Computed values

PBEsol predicts that a neutral Pt vacancy (4-fold site) in Y2Pt3PdGa4 (P-4m2) (30-atom cell) has a near-Fermi-level density of states (DOS, window half-width ≈ 0.4 eV) of 0.546 states/eV per atom.
LDA gives Cr12SnSi3 (Fm-3) (remark: doubtful: it includes the strain energy of another functional's geometry) an excess enthalpy over a mechanical mixture of Pm-3n Cr3Si and Pm-3n Cr3Sn of 8.511 meV/atom.
SOGGA gives Au-site Ag (Ag_Au) in AuCu4Sn3 (Pmm2) (site fraction 1/4) (remark: doubtful: it includes the strain energy of another functional's geometry) a substitution energy of 0.34 eV.
PBEsol predicts that the (110) facet of Ag3Au2Pd2 (C2/m) (11.0 Å thick film) has an E_surf of 1.56 J m-2.